DFT results

According to transition-state theory on optB88-vdW//r²SCAN+rVV10, the reaction C4H10O3P* + H2O → BuPO3H2 + OH* at a full inhibitor layer of butylphosphonic acid (bound by BuPO3H2 → PC4H10O3* + ½ H2; 5.4 per nm²) on pristine Cu(111) (surface cell area 1.48 nm², p = 10 Pa) (remark: r2SCAN+rVV10 missed its lab check on layers' densities and losses; other bonds change too) has a log10 kr (reverse reaction, kr in s⁻¹) at 250 °C of 8.7, an Arrhenius-form activation energy for release of the gaseous product from the surface at 250 °C of 1.59 eV, a log10 k_des (k_des in s⁻¹) for the gaseous product at 250 °C of 5.6 and a log10 of the fraction of impinging molecules that react at 250 °C of -13.7.

According to transition-state theory on optB88-vdW//r²SCAN+rVV10, the reaction [C5H9N2]* + RuO4 → [C5H9N2]O2RuO2* at a full inhibitor layer of 1,3-dimethylimidazol-2-ylidene (bound by IMe + H* → C5H9N2*; 0.7 per nm²) on model SiOCH: methylated a-SiO2, 2.8 Si-CH3 nm⁻², 1.4 OH nm⁻² (surface cell area 1.45 nm², p = 10 Pa) (remark: not checked against measurements; a product has no bond to the surface, and might desorb; an unconfirmed saddle; one patch of a glass that a learned potential made; the slab may have a lower form; with estimated vibrations) has a log10 kr (reverse reaction, kr in s⁻¹) at 250 °C of 4.5.

According to transition-state theory on optB88-vdW//r²SCAN+rVV10, the reaction HfI4 → HfI3* + I* at a full inhibitor layer of 3-hexyne (bound by hexyne → C6H9* + ½ H2; 3.4 per nm²), less one molecule per cell, on pristine W(110) (surface cell area 1.48 nm², p = 10 Pa) (remark: not checked against measurements; an unconfirmed saddle; with estimated vibrations) has a log10 kr (reverse reaction, kr in s⁻¹) at 250 °C of 10.5 and a log10 of the fraction of impinging molecules that react at 250 °C of -0.5.

According to transition-state theory on rev-vdW-DF2//r²SCAN+rVV10, the reaction C5H14NSi* + H2O → SiMe3(NMe2) + OH* at a full inhibitor layer of (dimethylamino)trimethylsilane (bound by SiMe3(NMe2) → SiC5H14N* + ½ H2; 2.0 per nm²) on pristine Mo(110) (surface cell area 1.54 nm², p = 10 Pa) (remark: r2SCAN+rVV10 missed its lab check on layers' densities and losses) has a log10 kr (reverse reaction, kr in s⁻¹) at 250 °C of 4.6, an Arrhenius-form activation energy for release of the gaseous product from the surface at 250 °C of 1.01 eV, a log10 k_des (k_des in s⁻¹) for the gaseous product at 250 °C of 9.3 and a log10 of the fraction of impinging molecules that react at 250 °C of -5.0.